Simulation summary

Mo [#229], Ti_Mo–F_Mo pair (with F off-center), 108-site supercell, 3.79 Å apart, on lattice sites 4.46 Å apart, sharing 2 host neighbours, F beside 5 Mo; r2SCAN meta-GGA (remark: this method missed its lab check on indium's pairs in Cu and Ag; may include binding to the vacancy beside F); E_b (positive if bound) -0.010 eV
amorphous GaZnO_x (Ga/Zn = 1/2), O vacancy holding one H (charge 0; as H on metal; the missing O was bonded to 1 Ga and 2 Zn; nearest metals Zn at 1.2 Å, Ga at 1.7 Å, Zn at 2.5 Å, Zn at 3.3 Å and Ga at 3.4 Å); r2SCAN meta-GGA (remark: not checked against measurements; a learned potential made the glass; it may ionize in a larger cell; this form is never the stable one in HSE06); rms width of the whole ESR spectrum from In, Ga and H hyperfine coupling 72.5 mT; standard deviation of the full EPR spectrum due to In, Ga and H hyperfine splittings excluding the largest-contributing nucleus 4.0 mT; effective fraction of the ~160-atom cell over which the spin is delocalised (participation ratio) 0.048